clean (110) surface of RuAl, surface Ru atom (bonded to 6 Al and 4 Ru, and to 2 Cl of the adsorbate; 0.2 Å above the adsorbate-free surface's top heavy atom) beside reacted WCl6 (split into Cl4W (on Al and Ru) and 2 × Cl (on Al and Ru)), 1.00 nm⁻² coverage | RPBE ΔSCF on r²SCAN+rVV10 geometries (remark: its lab check passed, but had no case like this; other products may be lower) | Ru 3d5/2 CLS relative to the substrate component 0.19 eV
O(2×2)/Ru(0001) surface with hcp-site O at 1/4 ML coverage, Ru atom (bonded to 7 C, and to 3 Ru of the surface) of intact adsorbed tricarbonyl(2,3-dimethylbutadiene)ruthenium, 0.99 nm⁻² coverage | PBEsol ΔSCF on r²SCAN+rVV10 geometries (remark: not checked against measurements; at best metastable, as a reacted form is lower; less sure for a transition metal in a compound) | core-level Ru 3d5/2 binding-energy shift (relative to Ru bonded to 7 C in gaseous Ru(dmbd)(CO)3, after adding the adsorbate-free surface's work function) -1.29 eV
gaseous dicarbonyl(cyclopentadienyl)(ethyl)ruthenium (RuCpEt(CO)2), Ru atom (bonded to 8 C), isolated molecule | HSE06 ΔSCF on r²SCAN+rVV10 geometries (remark: its lab check passed, but lacked some of these elements; less sure for a transition metal in a compound) | core-level Ru 3d5/2 binding-energy shift (relative to Ru bonded to 10 C in gaseous RuCp2) 1.43 eV
α-cristobalite SiO2(101) with 4.9 single silanols per nm², Ru atom (in HRu; bonded to H, and to 3 O of the surface) of the adsorbed product of the step O-Ru(C5H5)* + H2 → O-RuH* + CpH (earlier: RuCp2 binds at O-H and loses Cp as CpH), coverage 0.61 per nm² | r²SCAN ΔSCF on r²SCAN+rVV10 geometries (remark: not checked against measurements; the product may have lower forms; about the mean of a spin-split line; less sure for a transition metal in a compound) | core-level Ru 3d5/2 binding-energy shift (relative to Ru bonded to 10 C in gaseous RuCp2) 0.66 eV | initial-state part of the Ru 3d5/2 shift (relative to Ru bonded to 10 C in gaseous RuCp2) 0.28 eV | final-state (screening) part of the Ru 3d5/2 shift (relative to Ru bonded to 10 C in gaseous RuCp2) 0.38 eV